Computed values

tetragonal Au2NiSn (space group No. 129) was studied in DFT-r2SCAN, where its electronic DOS in a window of about ±0.2 eV centered on the Fermi energy equals 0.510 states/eV per atom.
Within AM05, tetragonal ordered Mg0.25Cd0.5Zn0.25Se (space group No. 111) is found to have a formation energy per atom of -0.71 eV atom⁻¹.
Within vdW-DF-C09, trigonal InCuTiCl6 (space group No. 149) (remark: doubtful: the gap is so narrow that the bands may be inverted) is found to have a direction-averaged hole mass m_h (harmonic mean) of 0.794 m_0.
orthorhombic LiHg2TlTe4 (space group No. 40) was studied in DFT-HSE06 (remark: doubtful: it includes the strain energy of another functional's geometry), where its energy relative to the ordered I-42m structure equals 4.886 meV per atom.